First-principles data

When Cu₃VTe₂S₂ (space group No. 35) is calculated with DFT (r2SCAN), the ΔE(VB1–VB2) is 0.01 eV.
We ran DFT (r2SCAN) on CaZn₂Al₅ (space group No. 71) and found that its C44 is 44.2 GPa, its C55 is 42.3 GPa and its C66 is 25.9 GPa.